Simulation summary

1. ordered RuGa0.5Al0.5 in Fm-3m, No. 225: r²SCAN ρ_calc 9.28 g cm⁻³, energy relative to competing phases 7 meV per atom, atomization energy per atom 5.27 eV/atom, N(E_F) 0.82 per eV per atom
2. MgSi24As28 in C2/m: r2SCAN+rVV10 ρ_calc 3.88 g cm⁻³, energy relative to competing phases 48 meV per atom, atomization energy per atom 3.92 eV/atom
3. Si8BC6N in P2_1/m, No. 11: r²SCAN ρ_calc 3.15 g cm⁻³, energy relative to competing phases 134 meV per atom, atomization energy per atom 6.14 eV/atom
4. thallium aluminum sulfide TlAlS2 in I-42d, No. 122: r²SCAN ρ_calc 4.87 g cm⁻³, energy relative to competing phases 56 meV per atom, atomization energy per atom 3.89 eV/atom
5. Cu6Ca5NaP5Te in Cm, No. 8: r2SCANh ρ_calc 4.26 g cm⁻³, energy relative to competing phases 65 meV per atom
6. intermetallic Y4Pd3 in I-43d, No. 220: r²SCAN ρ_calc 6.65 g cm⁻³, energy relative to competing phases 56 meV per atom, atomization energy per atom 4.85 eV/atom, N(E_F) 0.53 per eV per atom
7. ScSbO4 in I41md: r2SCAN+rVV10 ρ_calc 5.43 g cm⁻³, energy relative to competing phases 23 meV per atom, atomization energy per atom 5.67 eV/atom
8. Hf4Sc2RbB10O2 in P-6m2, No. 187: r²SCAN ρ_calc 8.29 g cm⁻³, energy relative to competing phases 73 meV per atom, atomization energy per atom 6.75 eV/atom, N(E_F) 0.23 per eV per atom
9. SnTa2Hf5C6Sb in R3m, No. 160: r²SCAN ρ_calc 11.52 g cm⁻³, energy relative to competing phases 53 meV per atom, atomization energy per atom 7.44 eV/atom, N(E_F) 0.30 per eV per atom
10. copper hafnium vanadium oxide CuHf3V8O24 in P-1, No. 2: HSE06 ρ_calc 4.90 g cm⁻³, energy relative to competing phases 50 meV per atom
11. NiMn3Mo2N6 in R-3m: r²SCAN ρ_calc 7.26 g cm⁻³, energy relative to competing phases 19 meV per atom, atomization energy per atom 5.04 eV/atom, N(E_F) 0.13 per eV per atom
12. RuOF2 in Cmmm, No. 65: r²SCAN ρ_calc 4.12 g cm⁻³, energy relative to competing phases 29 meV per atom, atomization energy per atom 4.35 eV/atom
13. Te4S5 in C2: r2SCAN+rVV10 ρ_calc 4.41 g cm⁻³, energy relative to competing phases 49 meV per atom, atomization energy per atom 2.77 eV/atom
14. intermetallic La2RhZn in P2_1/m, No. 11: r²SCAN ρ_calc 7.16 g cm⁻³, energy relative to competing phases 20 meV per atom, atomization energy per atom 4.26 eV/atom, N(E_F) 0.69 per eV per atom
15. AgCuPt2Sr5Sb4Cl2 in P2/m, No. 10: r2SCAN+rVV10 ρ_calc 6.38 g cm⁻³, energy relative to competing phases 26 meV per atom, atomization energy per atom 4.20 eV/atom, N(E_F) 0.35 per eV per atom
16. CsSiF5 in R3m, No. 160: r2SCAN+rVV10 ρ_calc 3.17 g cm⁻³, energy relative to competing phases 40 meV per atom, atomization energy per atom 4.84 eV/atom
17. intermetallic TiRh3Al2 in P-3m1, No. 164: r²SCAN ρ_calc 8.26 g cm⁻³, energy relative to competing phases 24 meV per atom, atomization energy per atom 5.78 eV/atom, N(E_F) 0.63 per eV per atom
18. magnesium selenide MgSe in Cmcm, No. 63: r²SCAN ρ_calc 3.98 g cm⁻³, energy relative to competing phases 52 meV per atom, atomization energy per atom 3.54 eV/atom [lab value: MgSe (phase not stated): cohesive energy 662 kJ/mol, or 3.43 eV per atom (heats of formation); MgSe (rock salt, Fm-3m): density 4.21 g/cm³]
19. intermetallic K3Ir9In3Sn8 in P3m1, No. 156: r2SCAN+rVV10 ρ_calc 9.29 g cm⁻³, energy relative to competing phases 147 meV per atom, atomization energy per atom 4.78 eV/atom, N(E_F) 0.43 per eV per atom
20. intermetallic Pt4Cu3 in P6_3/mmc, No. 194: r²SCAN ρ_calc 16.60 g cm⁻³, atomization energy per atom 5.07 eV/atom, N(E_F) 0.634 per eV per atom
21. intermetallic Rh4Pd2Pt in R-3m, No. 166: PBEsol ρ_calc 13.87 g cm⁻³, energy relative to competing phases 32 meV per atom, N(E_F) 1.60 per eV per atom
22. Al7KSi2F30 in R-3m, No. 166: r²SCAN ρ_calc 2.38 g cm⁻³, energy relative to competing phases 31 meV per atom, atomization energy per atom 5.24 eV/atom
23. Zr3PS4 in P6_3/mmc, No. 194: r²SCAN ρ_calc 3.95 g cm⁻³, energy relative to competing phases 40 meV per atom, atomization energy per atom 5.73 eV/atom, N(E_F) 0.29 per eV per atom
24. Al7RuSi16O48 in P1, No. 1: r2SCAN+rVV10 ρ_calc 2.91 g cm⁻³, energy relative to competing phases 78 meV per atom, atomization energy per atom 6.26 eV/atom
25. tungsten molybdenum telluride W8Mo5Te26 in Ama2, No. 40: r2SCAN+rVV10 ρ_calc 8.32 g cm⁻³, energy relative to competing phases 37 meV per atom, atomization energy per atom 4.31 eV/atom
26. BiInO3 in Pnma: r²SCAN ρ_calc 8.49 g cm⁻³, energy relative to competing phases 51 meV per atom, atomization energy per atom 4.13 eV/atom
27. indium titanium vanadium nitride In2Ti4V2N5 in P-3m1, No. 164: r²SCAN ρ_calc 6.51 g cm⁻³, energy relative to competing phases 36 meV per atom, atomization energy per atom 5.78 eV/atom, N(E_F) 0.29 per eV per atom
28. K2Ba5Mg4Mn8As12 in I4/mmm: r2SCAN+rVV10 ρ_calc 4.91 g cm⁻³, energy relative to competing phases 24 meV per atom, atomization energy per atom 3.70 eV/atom
29. lithium gallium oxide LiGaO2 in I4_1/amd, No. 141: r²SCAN ρ_calc 5.20 g cm⁻³, energy relative to competing phases 64 meV per atom [lab value: LiGaO2 (orthorhombic, point group mm2, Pna21): density 4.187 g/cm³ (single crystal)]
30. MnMg2GeO6 in R3, No. 146: r2SCAN+U ρ_calc 4.66 g cm⁻³, energy relative to competing phases 6 meV per atom
31. Al4InNa3Rb8F24 in Pm-3m, No. 221: r²SCAN ρ_calc 3.95 g cm⁻³, energy relative to competing phases 30 meV per atom, atomization energy per atom 4.54 eV/atom
32. WCoBe in Imma: r²SCAN ρ_calc 12.39 g cm⁻³, energy relative to competing phases 16 meV per atom, atomization energy per atom 5.64 eV/atom, N(E_F) 0.60 per eV per atom